Calculated properties

[HSE] Ag2HgGeSe3Te (space group Cm), (010) surface, 4.2 Å film: theoretical minimum direct band gap = 2.532 eV
[TM] Sc₆TeO₁₂(112̄0) (space group R3̄, no. 148), 9.2 Å thick layer (remark: doubtful: the result may have an error that comes from the set-up or the analysis): electron affinity χ = 3.4 eV